Task: estimate the LDA result for CsCl-type ruthenium monosilicide in #221.
Answer: G-modulus 122 GPa and Young's modulus of elasticity 321 GPa

Task: estimate the r2SCAN result for pentaniobium trisilicide in #140.
Answer: compression modulus 205 GPa